First-principles data

Formula  System  Theory  Remark  E_seg(9→1), top layer, negative = favourable [eV]  Segregation energy from layer 9 to layer 2, negative if favorable [eV]  Segregation energy from the ninth to the third atomic layer (between the dimer rows), negative if favourable [eV]  Segregation energy from the ninth to the third atomic layer (under a dimer row), negative if favourable [eV]  Energy change on moving the atom from the ninth to the fourth layer, between dimer rows [eV]  E(layer 4, under a dimer row) − E(layer 9) [eV]
H-terminated Si(001)-(2×1) under −3.0% in-plane strain  neutral Ge atom on Si's site, 2.22 nm² surface cell  HSE06-D3(BJ)//r2SCAN+rVV10  r2SCAN+rVV10 missed its lab check  0.07  -0.01  -0.02  0.02  -0.03  0.04